Compound & Space group & System & experiment & Method & Remark & Result \\
\hline
Al4PtRu3 & R-3m, no. 166 & neutral Al antisite on the Ru site (14-fold site), 32 atoms/cell & - & r2SCAN & - & density of states within about 0.4 eV of the Fermi energy 0.215 states/eV per atom \\
In2CdAlAg4La2 & P4mm, no. 99 & - & - & revTPSS & - & density of states within about 0.4 eV of the Fermi energy 0.679 states/eV per atom \\
GaMg2 & P63/mmc, no. 194 & Li replacing Mg, 1/36 substitution & - & HSE06 & - & density of states within about 0.4 eV of the Fermi energy 0.362 states/eV per atom \\
InPtCoHf & R3m, no. 160 & neutral Co monovacancy, 32 atoms/cell & - & r2SCAN & - & density of states within about 0.4 eV of the Fermi energy 0.275 states/eV per atom; spin polarization near the Fermi level 14.64 %; total magnetic moment per cell 1.149 μB; largest atomic spin magnetic moment 1.701 μB \\
Zn2Ni2Ca3Sb4 & P-3m1, no. 164 & - & - & MGGAC & - & density of states within about 0.4 eV of the Fermi energy 0.536 states/eV per atom \\
AgPtF4 & Fmmm, no. 69 & Co replacing Pt, 1/4 substitution & - & PBEsol & doubtful & density of states within about 0.4 eV of the Fermi energy 0.851 states/eV per atom; spin polarization near the Fermi level -39.50 %; total magnetic moment per cell 4.83 μB \\
SrMg4Ga2 & Cmmm & neutral Sr vacancy, 42-atom cell & - & r2SCAN & - & density of states within about 0.4 eV of the Fermi energy 0.426 states/eV per atom \\
rock-salt indium(II) selenide & - & Lu replacing In, 1/16 substitution & - & HSE06 & - & density of states within about 0.4 eV of the Fermi energy 0.369 states/eV per atom \\
AlB2-type TiB2 & P6/mmm & - & - & PBEsol & - & density of states within about 0.4 eV of the Fermi energy 0.138 states/eV per atom \\
PdRhLa4 & P4/mcc, no. 124 & neutral La monovacancy, 24 atoms/cell & - & r2SCAN & - & density of states within about 0.4 eV of the Fermi energy 1.032 states/eV per atom \\
Pd6NbCa & P4/mmm, no. 123 & neutral Pd monovacancy (next to 2 Ca, 2 Nb and 8 Pd), 32 atoms/cell & - & r2SCAN & doubtful & density of states within about 0.4 eV of the Fermi energy 0.334 states/eV per atom \\
WNb6CN6 & Cm, no. 8 & P replacing N (site 3 of 6), 1/12 substitution & - & PBEsol & - & density of states within about 0.4 eV of the Fermi energy 0.168 states/eV per atom \\
HfTaNbC3 & P4mm & - & - & SCAN+rVV10 & - & density of states within about 0.4 eV of the Fermi energy 0.288 states/eV per atom \\
Al2CoTa & P4/mmm, no. 123 & neutral Al monovacancy, 32 atoms/cell & - & HSE06 & - & density of states within about 0.4 eV of the Fermi energy 0.274 states/eV per atom \\
Ti2Ir3Pt3 & Pmmm & neutral Ir-on-Pt antisite (next to 6 Ir, 2 Pt and 4 Ti), 32-atom cell & - & HSE06 & - & density of states within about 0.4 eV of the Fermi energy 0.334 states/eV per atom \\
CuSc4C2Sb & P-6m2, no. 187 & As replacing Sb, 1/4 substitution & - & HSE06 & - & density of states within about 0.4 eV of the Fermi energy 0.429 states/eV per atom \\
Sn3Sb2Se6 & P-31m, no. 162 & - & - & PBEsol & doubtful & density of states within about 0.4 eV of the Fermi energy 0.174 states/eV per atom \\
9R-barium ruthenium trioxide & R-3m, no. 166 & Se replacing Ru (site 1 of 2), 1/6 substitution & - & r2SCAN+SOC & - & density of states within about 0.4 eV of the Fermi energy 0.547 states/eV per atom \\
AuIn & Pm-3m, no. 221 & - & - & WC & - & density of states within about 0.4 eV of the Fermi energy 0.397 states/eV per atom; alloy formation energy referenced to the Im-3m phases of gold and indium -118.5 meV/atom \\
NiTi3Zr3Sb2 & P31m, no. 157 & neutral Sb antisite on the Ti site, 27 atoms/cell & - & HSE06 & - & density of states within about 0.4 eV of the Fermi energy 0.574 states/eV per atom \\
VMoS4 & - & Cl replacing S (next to 2 Mo and 1 V) in a sheet, 1/24 substitution & - & HSE06 & - & density of states within about 0.4 eV of the Fermi energy 0.239 states/eV per atom \\
PtPdGe & P31m, no. 157 & - & - & r2SCAN & - & density of states within about 0.4 eV of the Fermi energy 0.222 states/eV per atom \\
Sn3Si11C2 & P3m1 & P substituting for Si (site 10 of 11), 9.09% P & - & revTPSS & - & density of states within about 0.4 eV of the Fermi energy 0.217 states/eV per atom \\
HfZn3Ga3 & R-3m & - & - & r2SCAN & - & density of states within about 0.4 eV of the Fermi energy 0.263 states/eV per atom; shear modulus (VRH average) 51.73 GPa; Hill Young's modulus EH 129.7 GPa; elastic tensor component C11 189.0 GPa; elastic tensor component C12 57.08 GPa; elastic tensor component C13 38.33 GPa \\
ZnCuRhHf & F222, no. 22 & - & - & PBEsol & - & density of states within about 0.4 eV of the Fermi energy 0.531 states/eV per atom \\
InCuNi2 & I-4m2, no. 119 & neutral Ni monovacancy (site 2 of 2), 32 atoms/cell & - & PBEsol & - & density of states within about 0.4 eV of the Fermi energy 0.729 states/eV per atom \\
MgZr3N & Pm-3m & As substituting for N, 1 in 8 & - & vdW-DF3-opt2 & - & density of states within about 0.4 eV of the Fermi energy 0.634 states/eV per atom \\
AlPtRuMo5 & Pmm2, no. 25 & Pd replacing Pt, 1/4 substitution & - & WC & - & density of states within about 0.4 eV of the Fermi energy 0.629 states/eV per atom \\
body-centered cubic niobium metal & - & - & - & r2SCAN & - & density of states within about 0.4 eV of the Fermi energy 1.406 states/eV per atom \\
Pd3Fe & P63/mmc, no. 194 & - & Pd3Fe (Cu3Au type, Pm-3m): ordered moment = 2.73 μB (for Fe, 300 K, neutron diffraction and magnetization) & r2SCAN & - & density of states within about 0.4 eV of the Fermi energy 0.650 states/eV per atom; spin polarization near the Fermi level -39.95 %; largest atomic spin magnetic moment 3.568 μB \\
RuPtO4 & I41md & neutral Ru vacancy, 24-atom cell & - & r2SCAN+D3(BJ) & - & density of states within about 0.4 eV of the Fermi energy 0.474 states/eV per atom \\
MoP2 (molybdenum diphosphide) & Cmc21, no. 36 & Ti replacing Mo, 1/12 substitution & - & HSE06 & - & density of states within about 0.4 eV of the Fermi energy 0.142 states/eV per atom \\